## CsNa2Cu2Cl6 [P-1]
r2SCAN+rVV10 results
site moments (Cu): 0.35 μB

## Gd4OsBr4 [C2/c]
r2SCAN+rVV10 shifted to the HSE06 gap results
theoretical onset above band gap: 0.18 eV
onset of direct absorption at 10 per μm: 1.64 eV
direct absorption at 589 nm: 23 per μm
efficiency of an ideal solar cell 0.5 μm thick by direct absorption: 22.9 %

## CaYGa2 [Amm2]
r2SCAN results
wavelength (dip in reflectance): 670 nm
reflectance (dip in reflectance): 46 %

## lanthanum tungsten nitride [P4/mbm]
r2SCAN results
formation energy: -1.16 eV per atom

## MnTi3Te6 [R-3]
r2SCAN results
volume: 26.3 Å³ per atom

## NiCu3 [I4/mmm]
r2SCAN results
elastic constant (C11): 227 GPa
elastic constant (C12): 147 GPa
elastic constant (C13): 164 GPa
elastic constant (C33): 216 GPa
elastic constant (C44): 108 GPa
elastic constant (C66): 91.5 GPa

## Y3Au2In3 [P-62m]
r2SCAN results
elastic constant (C11): 123 GPa
elastic constant (C12): 60.4 GPa
elastic constant (C13): 61.9 GPa
elastic constant (C33): 96.0 GPa
elastic constant (C44): 55.3 GPa

## Nb2NiOsSn2 [I-42d]
r2SCAN results
field gradient Vzz (Nb): 4.43 ×10²¹ V/m²
field gradient's asymmetry (Nb): 0.95
quadrupole coupling size (Nb): 34.3 MHz
highest NQR line (Nb): 5.27 MHz
field gradient Vzz (Ni): -0.74 ×10²¹ V/m²
field gradient's asymmetry (Ni): 0.00